Simulation summary

compound, space group, method, result
Ca5In2, Ibam, DFT (r2SCAN), interband ε2 (3 eV) 5.5; interband ε2 (5 eV) 3.2
tetragonal Ca1 Mg2 Mn1 Se4, No. 139, DFT (r2SCAN), distance to the next valence band of its spin 0.16 eV
Sc6Fe5Al7, P63/mcm, DFT (r2SCAN), mean Bader charge (Sc) 1.44 e; mean Bader charge (Fe) -1.69 e; mean Bader charge (Al) -0.03 e
ZrFe4Sb, F-43m, DFT (r2SCAN), nearest neighbours (Fe–Fe) 2.49 Å; nearest neighbours (Fe–Sb) 2.93 Å; nearest neighbours (Zr–Fe) 2.93 Å
YZrFe2Ge2C, Cm, DFT (r2SCAN), nearest neighbours (Fe–C) 1.87 Å; nearest neighbours (Fe–Ge) 2.40 Å; nearest neighbours (Zr–C) 2.40 Å; nearest neighbours (Y–C) 2.58 Å
cubic Co1 Cu1 Zr2, No. 225, DFT (r2SCAN), mean Bader charge (Zr) 1.32 e; mean Bader charge (Co) -1.41 e; mean Bader charge (Cu) -1.22 e
tetragonal Ba2 Ir1 N1 Pt1, No. 123, r2SCAN+rVV10, absorption of a small sphere in water (400 to 700 nm) 18 μm²/μm³; absorption of a small sphere in water (700 to 1350 nm) 5.5 μm²/μm³
rhombohedral Ga1 Ni1 Sr2, No. 160, r2SCAN+rVV10, formation energy -0.27 eV per atom
cubic Li1 Mg1 Na1 Sn1, No. 216, DFT (r2SCAN), energy above hull 11 meV/atom; cohesive energy 2.24 eV/atom; density 3.34 g/cm³; formation energy with spin-orbit coupling -0.331 eV/atom
trigonal Co1 H6 K1 Zn1, No. 149, r2SCAN shifted to the HSE06 gap, onset of direct absorption at 1 per μm 4.24 eV; calculated onset above band gap 1.01 eV; onset of direct absorption at 10 per μm 5.73 eV; direct absorption at 589 nm 0.00 per μm; efficiency of an ideal solar cell 0.5 μm thick by direct absorption 0.0 %
tetragonal Cu1 O6 Ru2, No. 136, r2SCAN+U, mean Bader basin volume (Cu) 8.5 Å³; mean Bader basin volume (Ru) 9.8 Å³; mean Bader basin volume (O) 10.8 Å³
trigonal ordered HgTe0.2Se0.8, No. 156, r2SCAN+rVV10, states at the Fermi level 0.028 per eV per atom
monoclinic Na2Si3O7·H2O, No. 14, DFT (r2SCAN), calculated band gap 5.28 eV
monoclinic As1 La6 S3 Se2, No. 12, r2SCAN+rVV10, mean Bader charge (La) 1.58 e; mean Bader charge (As) -1.79 e; mean Bader charge (Se) -1.47 e; mean Bader charge (S) -1.58 e
tetragonal ordered LiHg0.2Cd0.8, No. 123, DFT (r2SCAN), mean Bader basin volume (Li) 3.6 Å³; mean Bader basin volume (Hg) 32.5 Å³; mean Bader basin volume (Cd) 31.9 Å³
trigonal Sc7 Zr2, No. 162, DFT (r2SCAN), interband ε2 (0.5 eV) 78; interband ε2 (0.75 eV) 47; interband ε2 (1 eV) 42; interband ε2 (1.25 eV) 31; interband ε2 (1.5 eV) 20; interband ε2 (2 eV) 16